Calculated properties

- Mg3SnSi2O8 [C2/m], biaxial ε_∥ = -2%, (100) plane: r2SCAN harmonic mean of the directional hole effective masses 2.488 m0, elastic strain energy 6.298 meV atom⁻¹, average in-plane stress (σ_xx + σ_yy)/2 (tensile > 0) -3.986 GPa
- MgZr2Mo [P4/mmm]: PBEsol heat of formation 0.0 eV atom⁻¹
- CaZrN2 [P4/mmm], P2/m order with 67% unlike pairs: HSE06 calculated band-gap energy 0.0 eV
- ordered In0.625Ga0.375As [C2/m]: r2SCAN mean bond length between the As site and its 6 nearest neighbours 2.780 Å